| formula | space group | system | theory | remark | result |
|---|---|---|---|---|---|
| SiTa₂ | I4/mcm | tantalum-on-silicon antisite (Ta_Si) | r2SCAN + dilute-defect thermodynamics | not checked against measurements | effective formation energy at 300 °C in the stoichiometric crystal 3.64 eV; Arrhenius formation energy at 300 °C in Si-rich material (0.2 at.% excess Si) 6.35 eV; Arrhenius formation energy at 300 °C in Ta-rich material (0.2 at.% excess Ta) 0.00 eV |
| Ru(0001), with a full layer of H in fcc hollows | - | reacted COS (turned into CHOS (with H from the slab, on Ru)), coverage 0.99 per nm² | r2SCAN on r2SCAN+rVV10 geometries | other products may be lower | work function Φ of the adsorbate/substrate system 5.14 eV |
| diamond cubic Si | - | substitutional tin dopant (Sn_Si), charge 0, atom: Si with 3 Si at 2.34 Å and 1 Sn at 2.53 Å, 2.5 Å from the defect | PBEsol ΔSCF on r2SCAN geometries | such values missed their lab check; one k-point can split like atoms by about 0.3 eV; the frozen core may make Si's shifts 10 to 20% too large | ΔE_B(Si 2p) relative to the perfect crystal -0.13 eV |
| melt-quenched amorphous InGaZnO₄ (quench rate 3 K/ps) | - | In atom (bonded to 5 O; to 6 O without the defect; 2.48 Å from the defect) at an O vacancy (charge +2; the missing O was bonded to 2 In and 1 Ga; nearest metals In at 2.5 Å, In at 2.6 Å, Ga at 2.6 Å, Ga at 3.2 Å and Zn at 3.2 Å) | r²SCAN | not checked against measurements; a learned potential made the glass; without the cell's charged background, about 0.2 eV higher per unit of positive charge; with the core hole its sign may differ | initial-state contribution to the In 1s binding energy shift from the average over In atoms in the defect-free film 0.55 eV; defect-induced initial-state shift in the In 1s binding energy of the same atom 0.36 eV |
| reaction Mo((CH3)3CN)2(N(CH3)2)(NH2)* → Mo((CH3)3CN)2(N(CH3)2)(NH)* + H* on Mo/N-terminated β-Mo2N(001) | - | - | harmonic transition-state theory on r2SCAN+rVV10//rev-vdW-DF2 | the same calculation in rev-vdW-DF2 missed its lab check on barriers; the program warned about an electronic state | log10 of the forward rate constant in s⁻¹ at 200 °C -0.8; log10 of the forward rate constant in s⁻¹ at 300 °C 1.7; log10 of the forward rate constant in s⁻¹ at 400 °C 3.4; log10 of the reverse rate constant in s⁻¹ at 300 °C, per site at unit coverages 2.1 |
| (1̄11) crystal plane of beta-phase ZrF₄, as a surface | - | reaction Zr* + F* + HI(g) → ZrI* + HF(g) at a top Zr atom (originally bonded to 6 F), 1.80 nm² cell | ωB97M-V//r2SCAN+rVV10 | not checked against measurements | ΔE of ligand uptake 0.47 eV |
| gas-phase reaction Hf(iPr)4 → Hf(iPr)3 + iPr | - | - | PBE0-D3(BJ) | - | initial-state Hf-C bond length for the ligand that is lost 2.214 Å; summed Wiberg-Mayer bond order to the departing ligand 0.82; relaxed force constant of the bond that breaks 179 N/m; QTAIM charge of the leaving ligand in the reactant -0.56 e; electronic bond dissociation energy without fragment relaxation 347 kJ/mol |
| gaseous GeBr2I⁻ | - | singlet, anion of: dibromoiodogermyl radical | ωB97X-D3(BJ) | - | Hirshfeld charge of the germanium atom 0.04 e; q_Hirshfeld per Br atom -0.34 e; Hirshfeld charge of the iodine atom -0.35 e |
| Al-terminated Al₃Ti(110) with an adlayer of CHC | - | 1.4 nm² cell | r2SCAN+rVV10//rev-vdW-DF2 | not checked against measurements; the surface itself rearranges; lies above a mixture of thinner and denser layers in rev-vdW-DF2 | average formation energy per adsorbate with respect to CH₄ and H₂ gases, 2.9 adsorbates/nm² 3.34 eV |
| HfSiO4 | I41/amd | Al on Si's site, net spin 1 μB at charge 0 and 0 μB at charge -1 | HSE06 | the same atoms are lower as another defect | configuration-coordinate difference ΔQ between the q = 0 and q = -1 equilibrium geometries 2.91 amu^½ Å; largest atomic displacement between the 0 and -1 charge states 0.17 Å |
| zinc-blende AlAs | F-43m | B on Al's site, neutral | PBEsol | - | separation between the boron atom and each of its 4 nearest arsenic atoms 2.17 Å; harmonic boron–arsenic stretch constant for the 4 closest arsenic atoms 4.4 eV/Å² |
| aqueous cleavage of the Si-Si bond of SiH2(OH)-SiH2BH3⁻ (a cluster model of boron-doped silicon) by water | - | 3 further explicit waters, in pure water, direct path with no adduct | LC-ωPBE-D3(BJ)/SMD//B3LYP-D4 | this method missed its lab check | overall free-energy barrier ΔG‡ (25 °C, largest climb from the reactants or any earlier minimum) 188.8 kJ/mol; decadic logarithm of the Eyring–Polanyi rate per bond in s⁻¹ at 25 °C in neat water -20.3 |
| AlRe₂ | I4/mmm | aluminum interstitial (Alᵢ), Al-Re dumbbell on Re's site, oriented about ⟨01-1⟩ | r2SCAN + dilute-defect thermodynamics | not checked against measurements | effective formation energy at 300 °C in the stoichiometric crystal 7.59 eV; Arrhenius formation energy at 300 °C in Al-rich material (0.2 at.% excess Al) 6.67 eV; Arrhenius formation energy at 300 °C in Re-rich material (0.2 at.% excess Re) 8.52 eV |
| pseudomorphic Pb on Nb(100) | - | - | RPBE | the same calculation in r2SCAN+rVV10 missed its lab check on wetting | energy change per atom on transferring metal from its unstrained bulk to monolayer 1 (negative when it wets) -0.90 eV; energy per atom to add ML 2, referenced to strain-free bulk metal 0.08 eV; γ(1 ML/substrate) − γ(bare substrate), with μ_metal = E_bulk -1.30 J/m^2; E_b per atom at 1 ML vs. free atoms (positive = bound) 3.40 eV; first-monolayer subsurface energy relative to the surface overlayer, per atom (negative if burial is favoured) 2.47 eV |
| one H2 molecule on free-standing monolayer h-BN with a divacancy | - | in its physisorption well | r2SCAN+rVV10 | the molecule can also react with the sheet | distance between the center of mass and the sheet midplane 2.82 Å; lateral distance of the center of mass from the defect center 0.22 Å; acute angle between the molecule's axis and the sheet's normal 33 degrees; molecular Bader charge 0.00 e; minimum molecule–sheet distance d(H_mol–N_sheet) 2.89 Å; minimum molecule–sheet distance d(H_mol–B_sheet) 3.32 Å |
| sigma-3 asymmetric tilt grain boundary (441)/(225) with tilt axis [11̄0] in fcc Al | - | - | r2SCAN + Landauer transport | this method missed its lab check | specific resistance 0.241 fΩ m²; mean probability of electron backscattering into the (441) grain for incidence from that grain 23.7 %; mean probability of electron backscattering into the (225) grain for incidence from that grain 26.8 %; ballistic Landauer conductance per unit area 1.047 ×10¹⁵ S/m² |
| wurtzite AlN with Mg on 16.7% of the cation sites and Ti on 16.7% of the cation sites | - | stress-free, one quasi-random Al32Mg8Ti8N48 cell, single domain | HSE06 | not checked against measurements | second-order elastic constant C11 333 GPa; second-order elastic constant C12 140 GPa; second-order elastic constant C13 121 GPa; second-order elastic constant C33 260 GPa; second-order elastic constant C44 104 GPa |
| the aqueous cleavage of the Si-O bond of Si(CH3)2(OH)-OSi(OH)3 (a cluster model of a low-k organosilicate) by HF with H3O⁺ | - | 3 further explicit waters, etchant at 1 mol/L, its parts already together, direct path with no adduct | ωB97M-V/SMD//B3LYP-D4 | this method missed its lab check | electronic energy of the pre-reaction complex with respect to the separated reactants -61.1 kJ/mol; electronic energy of the transition state relative to the separated reactants (Si-F forms, Si-O breaks and 3 H transfers) 11.2 kJ/mol; ΔE_elec of the product complex vs. separated reactants -71.2 kJ/mol |
| gas-phase dissociative electron attachment e⁻ + SiMe2(OSiMe3) → SiMe2 + OSiMe3⁻ | - | - | ωB97M-V//ωB97X-D3(BJ) | not checked against measurements | 0 K thermochemical threshold energy 1.52 eV |
| clean Cu(111) | - | reaction Hf(NMe2)4 → C8H23HfN4* + H* (by C-H scission; Hf(NMe2)4 = tetrakis(dimethylamido)hafnium) at a full inhibitor layer of thiophene (bound by thiophene → C4H3S* + ½ H2; 4.7 per nm²), less one molecule per cell,, 1.48 nm² cell, gas at 10 Pa | transition-state theory on rev-vdW-DF2//r2SCAN+rVV10 | not checked against measurements; a product has no bond to the surface, and might desorb; assumes that the H is carried off; with estimated vibrations | log10 of the net rate per site in s⁻¹ at 150 °C, ignoring competing reactions -12.8; log10 of the net rate per site in s⁻¹ at 250 °C, ignoring competing reactions -11.4; log10 of the net rate per site in s⁻¹ at 350 °C, ignoring competing reactions -10.4 |
| gadolinium- and silicon-doped Pca2_1 Hf₀.₅Zr₀.₅O₂ with the two dopants on 6.25% and 3.12% of the cation sites respectively and 1.56% of the O sites vacant for charge compensation | - | stress-free, one quasi-random Zr15Hf14Gd2SiO63 cell, uniform polarization reversal with the polar and spacer layers swapping roles | PBEsol | the same calculation in r2SCAN+rVV10 missed its lab check; includes an atom's hop to another site; real films switch at far lower fields | E_c,int from the path's maximum slope, forward direction 6.7 MV/cm; backward intrinsic coercive field (maximum-slope estimate from the switching path) 4.8 MV/cm |
| gas-phase silylation Ru(Me-amd)2(CO)2 + Si2H6 → Ru(Me-amd)(SiH3)(CO)2 + SiH3N(C(CH3)(NCH3))(CH3) | - | Me-amd: N,N'-dimethylacetamidinate | transition-state theory with Eckart tunneling on PBE0-D3(BJ)//ωB97X-D3(BJ) | not checked against measurements | log₁₀ of the rate coefficient in cm³ molecule⁻¹ s⁻¹ at 100 °C in the high-pressure limit -31.1; log₁₀ of the rate coefficient in cm³ molecule⁻¹ s⁻¹ at 200 °C in the high-pressure limit -27.9; log₁₀ of the rate coefficient in cm³ molecule⁻¹ s⁻¹ at 300 °C in the high-pressure limit -25.8; log₁₀ of the rate coefficient in cm³ molecule⁻¹ s⁻¹ at 400 °C in the high-pressure limit -24.3 |
| the aqueous cleavage of the Si-N bond of Si(OH)3-N(CH3)2 (a cluster model of SiCN) by water (helped by H3PO4) | - | 3 further explicit waters, etchant at 1 mol/L, associative path | ωB97M-V/C-PCM//B3LYP-D4 | this method missed its lab check | free energy of the pre-reaction complex with respect to the isolated reactants at 25 °C -21.8 kJ/mol; ΔG of TS1 for Si-O bond formation at 25 °C with respect to the separate reactants -9.8 kJ/mol; relative free energy ΔG of the adduct IM1 at 25 °C (separated reactants taken as zero) -5.0 kJ/mol; relative free energy at 25 °C of the adduct formed as the second intermediate, with the sum of the isolated reactants set to zero -12.1 kJ/mol; Gibbs free energy change from the isolated reactants to the third transition state (coupled Si-N cleavage and H transfer) at 25 °C -1.5 kJ/mol; G_rel of the product complex (25 °C, reference: infinitely separated reactants) -99.5 kJ/mol |
| zinc-blende GaP | F4̄3m | substitutional chlorine impurity at the phosphorus site (Cl_P), charge +2 | r²SCAN | - | Ga Bader charge (mean of 4 atoms, 2.7 Å from defect centre) 0.83 e; P Bader charge (mean of 11 atoms, 3.9 Å from defect centre) -0.78 e |
| gas-phase dissociative electron attachment e⁻ + Ge(OH)(acac) → Ge(OH)⁻ + acac | - | acac: acetylacetonato | PBE0-D3(BJ)//ωB97X-D3(BJ) | not checked against measurements | 0 K thermochemical threshold energy 3.33 eV |
| SiHBr₂(a) → SiHBr(a) + Br(a) step on the C49-TiSi₂(021) slab terminated by Si (bulk cell with a < c < b) | - | - | r2SCAN+rVV10//rev-vdW-DF2 | the same calculation in rev-vdW-DF2 missed its lab check; the surface itself rearranges; no saddle, as the path falls straight to the products | maximum energy along the proposed reaction path, relative to the adsorbed reactant 0.18 eV |
| Ga_Ge in free-standing puckered monolayer GeSe | - | - | r2SCAN+rVV10 + spin-orbit coupling | such values missed their lab check | ε(+/0) − E_v 0.22 eV; donor ionization energy (+/0) 1.35 eV; vacuum-aligned ε(+1/0) -4.75 eV; acceptor ionization energy (0/-) 0.86 eV; E_c − ε(0/-) 0.71 eV; vacuum-aligned ε(0/-1) -4.11 eV |
| clean W(110) | - | reaction MoCl5 → MoCl4* + Cl* (dissociative adsorption), 1.13 nm² cell | r2SCAN+rVV10 | this method missed its lab check on barriers; no saddle was found | reaction barrier referenced to the starting point of the path 0.00 eV |
| reaction CH3* → CH2* + H* on Al-terminated RuAl(100) precovered with 7.4 CH3 per nm² | - | 1.07 nm² cell | rev-vdW-DF2 | this method missed its lab check on clean surfaces' barriers; the layer rearranges into a higher form than its reference, and a lower one may exist | activation barrier relative to the adsorbed reactant 1.51 eV |
| initially bare β-Si3N4(10-10), after replacing 6.0 N per nm² by 3 F each | - | 1.32 nm² cell | r2SCAN+rVV10 | a rebuilt layer, which a real surface needn't reach | valence band edge of the top half of the slab, referenced to the vacuum level -8.01 eV; lowest unoccupied eigenvalue of the upper half of the slab, aligned to the vacuum level -2.45 eV |
| H-covered 2×2 GaN(0001) with adsorbed N adatoms | - | neutral Y atom on Ga's site, 1.05 nm² cell | r2SCAN+rVV10 | - | mean length of the Y atom's bonds to the host (in the top atomic layer (a covered site)) 2.20 Å; mean length of the Y atom's bonds to the host (in the top atomic layer (a site that bears an adatom)) 2.27 Å; mean distance from Y in the third atomic layer to its bonded host neighbours 2.27 Å; mean length of the Y atom's bonds to the host (in the fifth atomic layer) 2.18 Å |
| V_O in a-In-Ga-Zn-O (In:Ga:Zn = 4:2:3) | - | 168-atom sample no. 4 | HSE06 (relaxed in HSE06) + transition-state theory with r2SCAN prefactors | a learned potential made the glass; not checked against measurements | base-10 logarithm of the defect diffusivity in cm²/s at 100 °C, Fermi energy at the conduction band edge, with trapping at charge 0 -18.7; base-10 logarithm of the defect diffusivity in cm²/s at 200 °C, Fermi energy at the conduction band edge, with trapping at charge 0 -15.2; base-10 logarithm of the defect diffusivity in cm²/s at 300 °C, Fermi energy at the conduction band edge, with trapping at charge 0 -12.9; base-10 logarithm of the defect diffusivity in cm²/s at 400 °C, Fermi energy at the conduction band edge, with trapping at charge 0 -11.3 |